Computed values

Q: What does HSE06 ΔSCF on r2SCAN+rVV10 geometries give for a C atom (in C4H10GaO; bonded to 2 H, C and Ga) of the adsorbed product of the step O-GaEt2* + N2O → O-GaEt(OEt)* + N2 (earlier: GaEt3 binds at O-H and loses Et as C2H6) on hydroxylated β-Ga2O3(010), with 5.8 terminal OH and 5.8 bridging OH per nm² (coverage 0.73 per nm²) (remark: its lab check passed, but had no case like this; the product may have lower forms)?
A: The C 1s BE (vs. E_vac of the adsorbate-free surface, one-point calibration to experiment) is 289.72 eV.

Q: What does RPBE//rev-vdW-DF2 give for adsorbed NiHCl + adsorbed H → adsorbed NiCl + adsorbed H2 on Al-terminated Ni2Al3(10-11) (remark: this method puts whole depositions too far uphill)?
A: The ΔEr (each adsorbed species calculated separately) is 0.62 eV.

Task: estimate the transition-state theory with Eckart tunneling on PW6B95-D3(BJ)//ωB97X-D3(BJ) result for the vapor-phase conversion of Al(C2H5)3 to Al(CH3C(O)O)(C2H5)2 by protonolysis with CH3C(O)OH (byproduct C2H6) (remark: the same calculation in ωB97M-V missed its lab check on rates; in ωB97M-V at 300 °C it's limited by collisions, so only an upper bound; overstated, as the saddle lies below the reactants).
Answer: log10(k∞/cm³ molecule⁻¹ s⁻¹) at 100 °C -9.5, log10(k∞/cm³ molecule⁻¹ s⁻¹) at 200 °C -9.4, log10(k∞/cm³ molecule⁻¹ s⁻¹) at 300 °C -9.4 and log10(k∞/cm³ molecule⁻¹ s⁻¹) at 400 °C -9.5

Q: What does DD-r2SCAN give for an yttrium–vacancy defect pair (YCa–VF) in fluorite CaF2 (most stable geometry for each charge state) (remark: the supercell may bias an open shell's anisotropy; not checked against measurements)?
A: The lowest principal value of the elastic dipole tensor for q = +1, EF = E_VBM (positive = expansive) is 0.2 eV, the intermediate principal component of the defect elastic dipole in charge state +1, Fermi energy at the valence-band maximum, positive for a defect that expands the host is 0.5 eV and the largest principal value of the elastic dipole tensor in charge state +1 with the Fermi level at the VBM (positive for lattice expansion) is 0.5 eV.

Q: What does r2SCAN+rVV10 give for a top Hf atom (originally bonded to 6 F; already out on the surface, 6.3 Å from its lattice site) carrying 1 SCH3 (the surface has 1 F fewer) on fluorinated monoclinic HfO2(-111) surface at a F coverage of 18.3 nm⁻² (with surface reconstruction, 1.31 nm² surface cell) (remark: the surface has many rebuilt forms, and lower ones may exist; the surface is metastable, as it has a lower form)?
A: The Bader charge q of the hafnium atom is 2.76 e, the total net charge on the ligands (Bader) is -0.48 e, the outward atomic displacement of Hf is -1.17 Å, the length of the shortest bond between Hf and a surface atom is 2.11 Å and the number of bonds still linking the Hf atom to the surface is 3.

Q: What does ωB97M-V/SMD//B3LYP-D4 give for the aqueous first transition state for cleaving the Si-O bond of Si(OH)2F-OSi(OH)3 (a SiO2 cluster) by acid hydrolysis involving H3O⁺ (1 further explicit water, etchant at 1 mol/L, associative path; at this point: Si-O forms)?
A: The bond order (Wiberg) of the Si–O linkage to the departing fragment is 0.70, the IAO-derived charge of the silicon center is 1.98 e, the IAO atomic charge on the departing O atom is -1.02 e and the Wiberg bond order (WBO) of the forming silicon–oxygen bond is 0.22.

Task: estimate the r2SCAN result for brittle cleavage along a (111) sheet of Pd solutes occupying Co lattice sites in CoSi2 in Fm-3m, cubic (fluorite prototype, 2.05 Pd/nm² or 1 per 4 primitive cells in the plane, uncharged cell, cleavage between planes with d = 1.53 Å, Si outermost on both fracture surfaces).
Answer: cohesive stress at a rigid separation of 0.25 Å 25.8 GPa, cohesive stress at a rigid separation of 0.45 Å 28.8 GPa, cohesive stress at a rigid separation of 0.65 Å 26.5 GPa, cohesive stress at a rigid separation of 0.9 Å 20.9 GPa, cohesive stress at a rigid separation of 1.4 Å 8.38 GPa and cohesive stress at a rigid separation of 2.2 Å 1.85 GPa

Task: estimate the rev-vdW-DF2 result for the reaction Ru(dmbd)(CO)3* → Ru(dmbd)(CO)2* + CO* on Ru(10-15) precovered with 11.8 H per nm² (1.69 nm² cell, dmbd: 2,3-dimethylbutadiene) (remark: this method missed its lab check on clean surfaces' barriers; an adsorbed state may be short-lived; it may split as it lands).
Answer: activation energy from the adsorbed reactant 0.18 eV

Task: estimate the HSE06 on r2SCAN geometries result for In-site-doped In2O3 (Ia-3) with [Te]/([Te] + [In]) = 3.12% (9.5×10²⁰ cm⁻³) (charge-neutral periodic doping, site bonded to 6 oxygen atoms, cell fixed to the undoped r2SCAN lattice, dopant site symmetry 3, no spin-orbit interaction) (remark: not checked against measurements; another form is close in energy, and other methods may prefer it).
Answer: scattering potential of the dopant for conduction electrons (product of cell volume and r.m.s. matrix element, wave vector change 0.62 Å⁻¹, 1.21 eV from the band edge) 170 eV Å³

Task: estimate the HSE06 result for an arsenic–cadmium defect pair (AsN–CdGa) in wurtzite GaN (charge 0, spin 1/2, about Cs symmetry, nucleus: As with 3 Ga at 2.27 to 2.28 Å and 1 Cd at 2.47 Å, part of the defect and with the most spin) (remark: the isotropic part lacks core polarization; in a test radical the isotropic part was over 25% off the all-electron value).
Answer: smallest-magnitude principal value of the ⁷⁵As hyperfine tensor -159 MHz, ⁷⁵As A-tensor principal value (second largest in magnitude) -160 MHz and ⁷⁵As hyperfine principal component Azz (largest in magnitude) 428 MHz

Task: estimate the r2SCAN+rVV10 result for the band of the symmetric Mo-N stretch of NH bonded to C and two Mo (mixed with the skeletal bend at C bonded to two C, Mo and N; one mode per cell) at the reacting site after the step aniline → NHPh* + H* (aniline dissociates at a bond to H) on bare Mo(110) (1.1 nm² cell) (remark: not checked against measurements; the product may have lower forms).
Answer: out-of-plane IR intensity per cell 0.4 km/mol

Task: estimate the ωB97X-D3(BJ) result for the gas-phase conversion of WBr5 to W(SiHCl2)Br4 via silylation by SiH2Cl2 with release of HBr.
Answer: bond length r(W–Br) (reactant 1, reacting bond) 2.39 Å, Mayer bond index for the W-Br bond that reacts in the first reactant 1.20, Hirshfeld charge q_W in reactant 1 0.39 e, bond distance d(H–Si) (reactant 2, reacting bond) 1.47 Å and Mayer bond order of the reacting H-Si bond in the second reactant 0.94

Q: What does r2SCAN give for diffusion of interstitial bromine in ZrN in Fm-3m, cubic (stable configuration: substitutional Br plus the N it ejects, evaluated at the highest-energy saddle for three-dimensional diffusion, 4 N and 4 Zr around Br, host N shifted out of lattice positions) (remark: rough, from a coarse k-mesh)?
A: The defect relaxation volume is 33.4 Å^3.

Q: What does RPBE give for Au diffusion along the coincidence interface of Cu(111) with Si-terminated 3C-SiC(111) (matched at 13:9 surface cells, rotated by 13.9°, SiC strained by -1.4% and -1.4%) (remark: the same calculation in r2SCAN missed its lab check; an idealized interface)?
A: The energy difference between substitutional Au and the most stable state of Au there is 0.00 eV and the energy of substitutional Au paired with an Cu-site vacancy, relative to the lowest-energy Au state there is 0.81 eV.

Task: estimate the RPBE//r2SCAN+rVV10 result for the reaction In(OiPr)3* → In vacancy + In(OiPr)3(g) at a top In atom (originally bonded to 6 F) on InF3 (01-12) surface (surface area of 1.17 nm² per cell) (remark: not checked against measurements; a state may be metastable).
Answer: desorption energy of the etching product 1.66 eV

Task: estimate the r2SCAN result for a Ga atom (bonded to 4 O; 3.20 Å from the defect) at an O vacancy with one H 2.2 Å away (charge -1; as H on metal; the missing O was bonded to 1 In and 3 Zn; the metals nearest to the vacant site are Zn at 1.5 Å, In at 1.9 Å, Zn at 2.4 Å, Zn at 2.5 Å and Zn at 3.7 Å) in amorphous In-Ga-Zn oxide (In:Ga:Zn = 2:1:2) (remark: such values missed their lab check; a learned potential made the glass; metals trap two of the electrons, and in HSE06 such forms are almost never as stable as charge +1; the sign means little, as η is near 1).
Answer: C_Q(⁷¹Ga) 18.4 MHz and ηQ 0.95

Q: What does rev-vdW-DF2 give for H2 on the Si-terminated (111) surface of NiSi2 precovered with 7.8 H/nm² (in-plane cell area 1.15 nm²)?
A: The d_H–H of the adsorbed species is 0.75 Å.

Task: estimate the r2SCAN+rVV10 result for the etch step (*Ge)(*GeF)GeF2 + H2O(g) → (*Ge)GeF2(OH) + *GeHF (H2O breaking the Ge-Ge chain bond; once the site has reacted with 1 F2) on fluorine-terminated germanium (110) with one Ge-F bond per top-layer atom (simulation cell of 1.36 nm²) (remark: this method missed its lab check on barriers).
Answer: reaction barrier measured from the adsorbed initial state 0.99 eV, E(TS) − E(separated reactants) 0.20 eV and ΔE‡_rev 0.76 eV

Q: What does HSE06 on r2SCAN geometries give for an interstitial W solute atom in organically modified silicate glass (SiCOH) with two methyl groups to every three Si (q = 0, ensemble mean over amorphous models, lowest-energy site in each) (remark: not checked against measurements; the glass is a bond-switching model)?
A: The formation energy with μ_W set to the energy of an isolated W atom is -2.42 eV.

Task: estimate the r2SCAN on HSE06 geometries result for C on N's site next to N on O's site in Si2N2O in Cmc21 (charge +1, spin 1/2, about C1 symmetry, nucleus: Si with 4 N at 1.69 to 1.87 Å, 1.87 Å from the atom with the most spin) (remark: the isotropic part lacks core polarization).
Answer: ²⁹Si a_iso 16.2 MHz and ²⁹Si dipolar hyperfine coupling T (A∥ = a_iso + 2T) -0.69 MHz

Q: What does ωB97X-D3(BJ) give for the Al(CH3O)(CH3)Cl···CH3OH precursor complex on the gas-phase protolysis pathway to Al(CH3O)2Cl + CH4 (singlet state)?
A: The scissile Al–C bond distance is 1.94 Å, the Mayer bond order for the aluminum–carbon bond that undergoes cleavage in the reaction is 1.11, the scissile H–O bond distance is 0.97 Å, the Mayer bond order for the hydrogen–oxygen bond that undergoes cleavage in the reaction is 0.93, the separation of the aluminum and oxygen atoms between which the reaction forms a bond is 1.97 Å and the MBO of the Al–O bond that forms in the reaction is 0.49.

Task: estimate the r2SCAN-D4/SMD//B3LYP-D4 result for the aqueous-phase reaction Si(OH)3-Si(SiH3)2GeH3 + H2O (Si–Si cleavage, SiGe cluster model) (associative reaction in pure water with 3 more waters included explicitly, alternative to the lowest route found) (remark: this method missed its lab check).
Answer: Gibbs free energy barrier at 25 °C (largest rise from the reactants or any preceding minimum) 66.0 kJ mol⁻¹

Task: estimate the r2SCAN+rVV10 result for tetragonal (P42/nmc) Hf0.5Zr0.5O2 with Sc on 12.5% of the cation sites and Mo on 6.25% of the cation sites (stress-free, one quasi-random Hf13Zr13Sc4Mo2O64 cell).
Answer: average Born effective charge of Sc 4.05 e, average Born effective charge of Hf 5.35 e, average Born effective charge of Zr 5.44 e, average Born effective charge of Mo 6.03 e and average Born effective charge of O -2.63 e

Q: What does r2SCAN molecular dynamics give for one impact of a neutral 25 eV Kr atom on pristine copper (111) surface (perpendicular incidence, nominal impact point 0.1 Å from the topmost Cu, incidence axis 0.10 Å from Cu in the top layer and 1.36 Å from Cu 2.1 Å below that layer, Ts = 0 K, depth zero at the host's topmost atom and increasing into the bulk) (remark: one trajectory, not a mean)?
A: The projectile KE after 1.3 fs is 25.04 eV, the projectile KE after 9.8 fs is 25.01 eV, the projectile KE after 18.4 fs is 24.86 eV, the projectile KE after 27.1 fs is 23.73 eV, the projectile KE after 36.4 fs is 13.12 eV and the projectile KE after 38.7 fs is 8.16 eV.

Q: What does r2SCAN give for an O atom (bonded to 4 Zn; 3.00 Å from the defect) at interstitial H (charge +1; as a hydroxyl; nearest metals Zn at 2.2 Å, Ga at 2.5 Å, Zn at 2.5 Å, Zn at 2.9 Å and Ga at 3.0 Å) in amorphous oxide of Ga and Zn in the atomic ratio 1:2 (remark: not checked against measurements; a learned potential made the glass; without the cell's charged background, about 0.2 eV higher per unit of positive charge; with the core hole its sign may differ)?
A: The O 1s binding energy shift without final-state effects, relative to the O average in the defect-free film is 0.38 eV and the initial-state O 1s core-level binding energy shift relative to the same atom in the defect-free structure is 0.37 eV.

Task: estimate the r2SCAN-D4//ωB97X-D3(BJ) result for the formation of PtH(PH2)Cl2(CO) from PtCl2(CO) and PH3 by gas-phase oxidative addition (remark: the same calculation in ωB97M-V missed its lab check on activation energies).
Answer: ΔH‡(298 K) relative to separated reactants on the singlet surface -82.0 kJ mol⁻¹

Task: estimate the CCSD(T)//ωB97X-D3(BJ) result for the gas-phase dissociative electron attachment e⁻ + TeMe(NEt2) → TeMe + NEt2⁻ (remark: not checked against measurements).
Answer: thermodynamic threshold (T = 0 K) 0.99 eV

Q: What does ωB97M-V//ωB97X-D3(BJ) give for the gas-phase dissociation CoCp(CO)(OH2)⁺ → CoCp(OH2)⁺ + CO (remark: not checked against measurements)?
A: The E_diss at 0 K is 0.97 eV.

Q: What does ωB97M-V/SMD//B3LYP-D4 give for Si–C bond cleavage in the SiC or SiCO cluster model SiF3-C(SiH3)3 by F⁻ in aqueous solution (3 additional explicit water molecules, 1 M etchant, associative mechanism) (remark: this method missed its lab check)?
A: The ΔEel(separated reactants → reactant complex) is -20.0 kJ mol⁻¹, the Eel(INT1, adduct) − Eel(separated reactants) is -89.3 kJ mol⁻¹, the second-transition-state electronic energy ΔE measured from the isolated reactants (Si–O bond making) is -76.9 kJ mol⁻¹, the ΔE_elec of INT2 (adduct) vs. separated reactants is -96.1 kJ mol⁻¹, the electronic reaction energy from the separated reactants to the third intermediate, bond broken, new group on the center is -1.6 kJ mol⁻¹ and the E(TS4) − E(separated reactants), 3 H transfers is 5.2 kJ mol⁻¹.

Task: estimate the LDA result for CaTiO3 (perovskite, 8 f.u.) with 1 Bi-for-Ca and 1 Na-for-Ca substitutions (lowest-energy configuration found, zero stress, space group Pm, pseudocubic axes with a ≤ b ≤ c) (remark: not checked against measurements; the perovskite cell's tilts and polarity may come from its cation order; includes local shifts around the defects).
Answer: avg. Ti polar shift ∥ a 0.000 Å, polar displacement parallel to b averaged over titanium sites 0.011 Å and average polar displacement of Ti along c 0.042 Å

Q: What does HSE06-D3(BJ)//r2SCAN+rVV10 give for the reaction Al(py)2* + 3 F* → Al vacancy + AlF3(py)2(g) (py = pyridine) at a top Al atom (originally bonded to 5 F) on non-crystalline AlF3 (surface area of 1.39 nm² per cell) (remark: not checked against measurements; a state may be metastable; one site of one small amorphous model)?
A: The desorption energy of the etching product is 4.07 eV.

Task: estimate the optB88-vdW//rev-vdW-DF2 result for MoO2Br2 adsorbed on Si-terminated Mo3Si(110) precovered with 3.7 N(CH3)2 per nm² (1.35 nm² cell) (remark: the same calculation in rev-vdW-DF2 missed its lab check on clean surfaces; the layer rearranges into a higher form than its reference, and a lower one may exist; it may split as it lands; the search may have missed a lower arrangement of the layer).
Answer: ΔΔE_ads vs. clean surface (positive = weaker binding) 0.72 eV